DFT results

RPBE//r2SCAN+rVV10 predicts that the reaction Y-O-H* + SiH(NMe2)3 → Y-O-SiH(NMe2)2* + HNMe2 (next cycle's ligand exchange; following O-H* + YCp3 → O-Y(C5H5)2* + CpH and then O-Y(C5H5)2* + H2O → O-Y(C5H5)(OH)* + CpH and then O-Y(C5H5)(OH)* + H2O → O-Y(OH)2* + CpH; the grafted Y is bonded to three O and one OH of the surface) on SiO<sub>2</sub>(101) (α-cristobalite, 4.9 single silanols/nm²) (cell area 1.63 nm²) (remark: r2SCAN+rVV10 missed its lab check on barriers; a barrierless path may exist; a higher saddle may lie on the way; a surface group had already gained or lost an atom, unlike in the equation; the reference surface relaxed to a lower form; the starting fragment isn't quite the equation's) has a transition-state energy above the adsorbed reactants of 0.87 eV, an energy of the activated complex with the isolated reactants taken as zero of 1.19 eV, a reverse activation energy relative to the adsorbed products of 1.32 eV and an effective barrier with desorption included (largest climb from any state to a later one along the reaction path) of 1.19 eV.